DFT results

Ga1 Ir1 Ni1 (P3m1) by r²SCAN → shear modulus 51.9 GPa, Young's modulus 145 GPa, Poisson ratio 0.40, density 13.8 g/cm³, hydrostatic bulk modulus 232 GPa, universal anisotropy index 11
Al2 Cu1 Ir2 Zn1 Zr3 (Amm2) by r²SCAN → shear modulus 62.1 GPa, Young's modulus 165 GPa, Poisson ratio 0.33, density 9.17 g/cm³, hydrostatic bulk modulus 158 GPa, universal anisotropy index 2.5
Pr2BiO2 (I4/mmm) by r²SCAN → shear modulus 32.1 GPa, Young's modulus 83.1 GPa, Poisson ratio 0.29, density 7.52 g/cm³, hydrostatic bulk modulus 66.2 GPa, universal anisotropy index 0.49